formula; case; theory; remark; 1-sigma scatter of the Zn 2p core-electron binding energy shift (ΔCEBE) across 24 sites where the atom concerned is zinc [eV]
amorphous 1:3:6 indium-gallium-zinc oxide; metal atom (of those within 4 Å) whose 1s level changes most at an O vacancy (charge +2); LAK ΔSCF on r2SCAN geometries; "not checked against measurements; a learned potential made the glass; some sites aren't minima in HSE06; some sites include a lasting rearrangement of the glass"; 0.43